DFT results

Crystal & System & Method & Remark & Result \\
\hline
bare RuAl(110) & surface Ru atom (bonded to 6 Al and 4 Ru, and to Cl of the adsorbate; level with the adsorbate-free surface's top heavy atom; one of 3 alike) beside reacted WCl6 (split into Cl4W (on Al and Ru) and 2 × Cl (on Al and Ru)), coverage 1.00 per nm² & PBEsol ΔSCF on r2SCAN+rVV10 geometries & its lab check passed, but had no case like this; its calibration, in a metal, may not carry over; other products may be lower & Ru 3d5/2 core-level binding energy relative to E_F (calibrated against one experimental peak) 278.70 eV \\
clean Ru(0001) surface & surface Ru atom (bonded to 9 Ru, and to Cl of the adsorbate; level with the adsorbate-free surface's top heavy atom; one of 4 alike) beside reacted SiMe2Cl2 (split into C2H6ClSi (on Ru) and Cl (on Ru)), coverage 0.99 per nm² & r2SCAN ΔSCF on r2SCAN+rVV10 geometries & its lab check passed, but had no case like this; other products may be lower & Ru 3d5/2 core-level binding energy relative to E_F (calibrated against one experimental peak) 279.71 eV; ΔE_B(Ru 3d5/2) relative to the substrate line -0.28 eV; initial-state contribution to the Ru 3d5/2 core-level shift relative to the substrate peak -0.23 eV; Ru 3d5/2 final-state shift vs. the substrate line -0.05 eV \\